Calculated properties

r2SCAN+rVV10 on rev-vdW-DF2 geometries gives an ordered monolayer of the phosphonic acid C2H7O3P (R-PO(OH)2 → RPO3H* + ½ H2, R = ethyl) on clean gold (111) surface (packing density 3.92 molecules/nm², 2 per supercell) (remark: this kind of calculation missed its lab check; such changes were mostly too negative; without the herringbone reconstruction) a work function change upon coating of -0.61 eV.
DFT (PBEsol) gives the band of the symmetric Si-C stretch of CH3 bonded to Mo and Si (one mode per cell) at the reacting site after the step SiHMe3 → SiMe3* + H* on bare Mo(110) (1.1 nm² cell) (remark: the product may have lower forms) an average interatomic distance in the bonds that stretch of 1.920 Å.
r2SCAN+rVV10 on rescaled r2SCAN geometries predicts that B at a vacancy trap on the N sublattice of tetragonal Ta<sub>4</sub>N<sub>5</sub> [I4/m] (minimum-energy V_N site, B neighbors: 5 Ta) (remark: not checked against measurements) has an E<sub>b</sub> of interstitial B to the vacancy (no ZPE, E<sub>b</sub> > 0 for attraction) of 3.74 eV and an energy released when the vacancy captures an interstitial B atom (positive if exothermic, with r²SCAN zero-point correction) of 3.76 eV.
LC-ωPBE-D3(BJ)/SMD//B3LYP-D4 with no outer waters predicts that the aqueous conversion of [RuO3(C2H5NO2)(H2O)] (trigonal bipyramidal, triplet, ligand bound by 1 amine N, protonated at carboxyl O) to [RuO2(C2H5NO2)(OH)2] (trigonal bipyramidal, singlet, ligand bound by 1 carboxyl O, protonated at amine N) (balanced by liquid water; ligand, in any protonation state: glycinate) (remark: not checked against measurements) has a standard Gibbs energy difference (products − reactants) at 25 °C of 9.4 kJ/mol.
DFT-LDA predicts that Pca2₁ Hf<sub>0.5</sub>Zr<sub>0.5</sub>O<sub>2</sub> with 12.5% Ti on the cation sites ((001) film with ε<sub>xx</sub> = ε<sub>yy</sub> = 0% in the film plane, one Hf<sub>14</sub>Zr<sub>14</sub>Ti<sub>4</sub>O<sub>64</sub> SQS supercell, homogeneous reversal, former spacer layers carrying the polarization afterwards and former polar layers acting as spacers) (remark: the same calculation in r2SCAN+rVV10 missed its lab check; real films switch at far lower fields) has an E<sub>c</sub>,int from the path's maximum slope, forward direction of 13.4 MV/cm and a theoretical intrinsic coercivity from the steepest slope of the polarization-reversal path, backward of 11.7 MV/cm.
PBEsol (partly with r2SCAN force constants) + T-matrix gives F<sub>P</sub> in GaP (gallium phosphide) (defect charge +2, F relaxes away from the ideal site) (remark: not checked against measurements; the defect's scattering is probably a little low; a charged defect's resonance can depend on the cell's size) a first (lowest) phonon-scattering resonance frequency, from phase shifts, whether sharp or broad of 2.2 THz.
r2SCAN+rVV10 predicts that the band of the N-H stretch of hydrogen-bonded NH2 bonded to Si (the lower in wavenumber of 2 such; one mode per cell) at the reacting site after the step N-Hf(NH2)(NMe2)2* + NH3 → N-Hf(NH2)2(NMe2)* + HNMe2 (earlier: Hf(NMe2)4 binds at N-H and loses NMe2 as HNMe2, then NH3 replaces the grafted group's NMe2 with NH2, releasing HNMe2) on β-Si<sub>3</sub>N<sub>4</sub>(0001) surface terminated with 6.0 NH<sub>2</sub> and 6.0 NH per nm² (cell area 1.5 nm²) (remark: the product may have lower forms) has an average interatomic distance in the bonds that stretch of 1.020 Å, an axial component of the bond's Cartesian interatomic force constant of 38.1 eV/Å² and a HB length (H...N) of 2.15 Å.
rev-vdW-DF2 predicts that the (110) face of rhodium with one zirconium atom incorporated substitutionally in its first atomic layer has a vertical position of Zr above the clean surface's outermost atoms of 0.18 Å, a Zr off-centering distance of 0.18 Å, a closest zirconium–rhodium contact distance of 2.68 Å, a net Bader charge of Zr of 1.46 e and a maximum host-atom displacement of 0.04 Å.
rev-vdW-DF2 predicts that the reaction Ru(C2H5)(Cp)* → Ru(C2H5)* + (Cp)* on Ru(10-11) (remark: this method missed its lab check; an adsorbate's ring lies on the surface, and has nearly left its metal; the barrier may be too low, as DFT didn't follow the whole path) has a forward barrier E<sub>a</sub>,fwd, referenced to the adsorbed reactant of 0.13 eV.
PBEsol on r2SCAN+rVV10 geometries predicts that a nonpolar o-phase (Pbcn) Hf<sub>0.5</sub>Zr<sub>0.5</sub>O<sub>2</sub> (100) film with 6 layers of metal ions and vacuum on both sides (indexing cell 4.9 × 5.7 × 5.2 Å, alternate-plane Hf/Zr order, substitution per face: 1 NH for O per 30 Å²) (remark: not checked against measurements; it may have no barrier to the lower form; sensitive to the arrangement of H; only metastable) has a magnitude of the vacuum-level offset between the two faces of 0.00 eV.
HSE06 hybrid DFT gives the O<sub>C</sub>–V<sub>C</sub> complex in diamond (carbon) (total spin moment of 1 μB in the +1 charge state and 2 μB in the 0 charge state) (remark: may be a broken-symmetry spin state; such values missed their lab check) a structural relaxation energy of the q = +1 state from the atomic positions of the q = 0 state of 0.11 eV, a Huang–Rhys factor on the q = +1 potential energy surface, starting from the q = 0 structure of 1.3, a ħω_eff, charge state q = +1, along the +1/0 configuration coordinate of 86 meV, a structural relaxation energy of the q = 0 state from the atomic positions of the q = +1 state of 0.10 eV, a Huang–Rhys factor on the q = 0 potential energy surface, starting from the q = +1 structure of 1.2 and a ħω_eff, charge state q = 0, along the +1/0 configuration coordinate of 82 meV.
DD-RSH-CAM gives Pt<sub>i</sub> in cristobalite-like germanium diselenide [I-42d] a d<sub>NN</sub>(Pt–Se) at q = +2 of 2.43 Å, a d<sub>NN</sub>(Pt–Se) at q = +1 of 2.49 Å, a d<sub>NN</sub>(Pt–Se) at q = 0 of 2.38 Å, a d<sub>NN</sub>(Pt–Ge) at q = -2 of 2.39 Å and a d<sub>NN</sub>(Pt–Ge) at q = -4 of 2.38 Å.